| formula | functional | remark | bond dissociation energy at 0 K [eV] |
|---|---|---|---|
| gas-phase dissociation TiCpMe → TiCp + CH3 | ωB97M-V//ωB97X-D3(BJ) | not checked against measurements; a ground state's spin is unsure | 3.05 |
| gas-phase dissociation WO2H(OiPr) → WO2(OiPr) + H | ωB97M-V//ωB97X-D3(BJ) | not checked against measurements | 3.45 |
| gas-phase dissociation ZnEt2(NMe3) → ZnEt(NMe3) + C2H5 | PBE0-D3(BJ)//ωB97X-D3(BJ) | not checked against measurements | 2.74 |
| gas-phase dissociation InMe2(AsH3) → InMe(AsH3) + CH3 | CCSD(T)//ωB97X-D3(BJ) | not checked against measurements | 1.10 |
| reaction HfF4(AsH3)(g) → HfF4(g) + AsH3(g) | B2GP-PLYP-D3(BJ)//ωB97X-D3(BJ) | not checked against measurements | 0.43 |
| dissociation of YO(OH) into Y(OH) and O in the gas phase | B2GP-PLYP-D3(BJ)//ωB97X-D3(BJ) | not checked against measurements | 6.09 |
| dissociation of SnCl2(NH2)2 into SnCl(NH2)2 and Cl in the gas phase | PBE0-D3(BJ)//ωB97X-D3(BJ) | not checked against measurements | 3.70 |
| reaction SnF4(OH2)(g) → SnF4(g) + H2O(g) | ωB97M-V//ωB97X-D3(BJ) | not checked against measurements | 0.72 |